Task: estimate the DFT (r2SCAN) result for N on O's site in InGaZnO4 (P2/m) (Ga and Zn ordered in rows, charge +4, C1 symmetry, local vibrational mode: the 3rd highest of 3 found about its light atoms, mostly of atoms other than the defect's N) (remark: its lab check passed, but had no case like this; further local modes may be missing).
Answer: change in harmonic vibrational frequency on ¹⁵N labelling of the ¹⁴N atom of the defect -1.5 cm-1